Simulation summary

crystal & case & theory & remark & initial-state indium 1s core-electron binding energy minus its mean value in the film without defects [eV] & initial-state contribution to the In 1s binding energy shift, referenced to the same atom with no defect present [eV] \\
\hline
reduced-density amorphous InGaZnO₄ (ρ = 5.24 g cm⁻³) & In atom (bonded to 6 O; 3.39 Å from the defect) at an O vacancy with one H 2.1 Å away (charge -1; as H on metal; the missing O was bonded to 2 Ga and 1 Zn; the metals nearest to the vacant site are Ga at 1.4 Å, Ga at 1.4 Å, Zn at 1.9 Å, Ga at 3.8 Å and In at 3.8 Å) & r2SCAN & not checked against measurements; a learned potential made the glass; metals trap two of the electrons, and in HSE06 such forms are almost never as stable as charge +1; without the cell's charged background, about 0.2 eV higher per unit of positive charge; with the core hole its sign may differ & -0.35 & 0.04 \\
a-In₂O₃ & In atom (bonded to 5 O; to 6 O without the defect; 2.95 Å from the defect) at interstitial H (charge -1; as a hydroxyl; nearest metals In at 2.5 Å, In at 2.6 Å, In at 2.7 Å, In at 2.9 Å and In at 3.0 Å) & r2SCAN & not checked against measurements; a learned potential made the glass; it may ionize in a larger cell; metals trap two of the electrons, and in HSE06 such forms are almost never as stable as charge +1; without the cell's charged background, about 0.2 eV higher per unit of positive charge; with the core hole its sign may differ & 0.00 & 0.08 \\
amorphous In-Zn-O with In:Zn = 5:1 & In atom (bonded to 5 O; 1.98 Å from the defect) at an O vacancy holding one H (charge +1; as H on metal; the missing O was bonded to 3 In; nearest metals In at 1.9 Å, In at 2.0 Å, In at 2.1 Å, Zn at 3.5 Å and In at 3.5 Å) & r2SCAN & not checked against measurements; a learned potential made the glass; without the cell's charged background, about 0.2 eV higher per unit of positive charge; with the core hole its sign may differ & 0.25 & -0.04 \\
amorphous In-Ga-O with In:Ga = 1:1 & In atom (neighbours O at 2.06, 2.09, 2.17, 2.17 and 2.23 Å; nearest metal In at 3.09 Å; 2.61 Å from the defect) at an O vacancy (charge +2; the missing O was bonded to 3 In and 1 Ga; nearest metals In at 2.4 Å, In at 2.4 Å, Ga at 2.5 Å, In at 2.6 Å and Ga at 3.1 Å) & r2SCAN & not checked against measurements; a learned potential made the glass; includes a lasting rearrangement of the glass; without the cell's charged background, about 0.2 eV higher per unit of positive charge; with the core hole its sign may differ & 0.29 & 0.42 \\
amorphous In-Ga oxide (In:Ga = 1:2) & In atom (bonded to 6 O; 3.26 Å from the defect) at interstitial H (charge -1; as a hydroxyl; nearest metals Ga at 2.5 Å, Ga at 2.6 Å, In at 2.7 Å, In at 3.2 Å and Ga at 3.2 Å) & r2SCAN & not checked against measurements; a learned potential made the glass; metals trap two of the electrons, and in HSE06 such forms are almost never as stable as charge +1; without the cell's charged background, about 0.2 eV higher per unit of positive charge; with the core hole its sign may differ & -0.69 & 0.01 \\
amorphous In-Ga oxide (In:Ga = 2:1) & In atom (bonded to 5 O; 3.22 Å from the defect) at interstitial H (charge +1; as a hydroxyl; nearest metals Ga at 2.4 Å, In at 2.6 Å, Ga at 2.7 Å, In at 2.7 Å and Ga at 2.8 Å) & r2SCAN & not checked against measurements; a learned potential made the glass; without the cell's charged background, about 0.2 eV higher per unit of positive charge; with the core hole its sign may differ & 0.29 & 0.06 \\